Simulation summary

When a neutral Ba monovacancy (6-fold site) in Ba₂Mg₂Sb₂O (P6₃/mmc) (42-site supercell) is calculated with PBEsol (remark: doubtful: the moment doesn't fit the electron count, so bands are partly filled on this k-mesh), the net spin moment of the cell is 0.839 μB and the largest spin moment on one atom is 0.038 μB.

We ran r²SCAN on the (0 0 1) surface plane of VIr₂Al₈ (Immm) (thickness t = 5.5 Å) and found that its surface energy is 2.14 J/m2.

We ran LDA on the (112̄0) surface plane of KTlI₂ (R3̄m) (thickness t = 9.8 Å) and found that its calculated smallest direct gap is 2.814 eV.

When the (100) surface of Zn5SSe2Te2 (I-4m2) (8.2 Å film) is calculated with r²SCAN, the electron affinity is 3.45 eV.

We ran PET-OMAD-S (machine-learned potential) on a neutral Ti monovacancy in ScTiPd₂ (P4/mmm) (relative to the pure elements, supercell of 32 atoms) and found that its defect formation energy is 1.53 eV.

When the (110) surface of Ta3Cr (P4/mmm) (4.5 Å film) is calculated with HSE06 (remark: doubtful: it includes the strain energy of another functional's geometry), the surface energy is 2.84 J/m2.

When the (1 0 0) surface plane of RhAu₃Cu₄ (C2/m) (thickness t = 6.0 Å) is calculated with N12, the work function is 4.62 eV.

We ran r2SCAN+rVV10 on the (100) surface of Fe2CoNi3 (Cmmm) (5.2 Å film) and found that its largest spin moment on one atom is 3.274 μB.

We ran LDA on Co₂NiAgAl₄ (Cmmm) and found that its density of states within about 0.4 eV of the Fermi level is 0.484 states/eV per atom.

We ran r2SCAN+SOC on the (001) surface of CaMg4Au2 (P42/mnm) (8.9 Å film) and found that its density of states within about 0.2 eV of the Fermi level is 0.305 states/eV per atom.

When CaIr2Sn2 (P4/nmm) is calculated with PET-MAD-S 1.6 (machine-learned potential) (remark: without LO-TO splitting), the top optical phonon is 220 cm-1.

When the (101̄0) surface plane of Mg₄NiAu₂ (R3̄m) (thickness t = 3.9 Å) is calculated with HSE06, the density of states within about 0.2 eV of the Fermi level is 0.341 states/eV per atom.

We ran r²SCAN on the (1 0 0) surface plane of CrFe₂Rh (I4/mmm) (thickness t = 5.4 Å) (remark: doubtful) and found that its work function is 4.42 eV.

We ran HSE06 on the (1 0 0) surface plane of Ca₂Pd₂Cu (Fdd2) (thickness t = 7.2 Å) and found that its calculated band gap is 0.00 eV.

We ran r2SCAN-L on RuNi₄ (Immm) and found that its density of states within about 0.2 eV of the Fermi level is 1.568 states/eV per atom.

When Ti₃Ni₂Si₃ (Cmcm) is calculated with r²SCAN, the lattice constant a is 3.695 Å, the lattice constant b is 9.551 Å and the lattice constant c is 12.27 Å.

We ran r2SCAN+D3(BJ) on a two-dimensional (2D) nanosheet of ordered WS₁.₄Se₀.₆ (Cm) (1 ML) and found that its hole mass (harmonic mean over directions) is 0.409 m_e.

We ran LAK on the (1 1 0) surface plane of cadmium oxide (CdO) (Pm3̄n) (thickness t = 8.8 Å) and found that its ionization energy is 5.76 eV.

When Nb₃V₃CoRh (R3) is calculated with HISS, the volume is 14.6 Å³/atom.

We ran PBEsol on a neutral Ga antisite on the Co site in RuCoGaSi (F4̄3m) (32-site supercell) and found that its density of states within about 0.4 eV of the Fermi level is 0.498 states/eV per atom.

We ran r²SCAN on the (010) surface of CaLaNiCu (Amm2) (5.9 Å film) and found that its density of states within about 0.2 eV of the Fermi level is 0.822 states/eV per atom.

We ran HSE06 on the (100) surface of WPtAu (P4/nmm) (4.2 Å film) (remark: doubtful: it includes the strain energy of another functional's geometry) and found that its surface energy is 2.22 J/m2.

When the (0 1 0) surface plane of TaFeGe (Pnma) (thickness t = 7.6 Å) is calculated with r²SCAN (remark: doubtful), the work function is 4.59 eV.

We ran PBEsol on substitutional N on the O site (site 1 of 3) in Sr₄Fe₄O₁₁ (Cmmm) (site fraction 1/22) (remark: not the ground state; doubtful: the cell isn't fully relaxed) and found that its density of states within about 0.4 eV of the Fermi level is 0.360 states/eV per atom, its spin polarisation near the Fermi level is -34.08 %, its net spin moment of the cell is 24.26 μB and its largest spin moment on one atom is 2.932 μB.